Calculated properties

Calculations on MoZn7 in Fm-3m with r2SCAN meta-GGA yield a mean atomic volume of 14 Å³ per atom.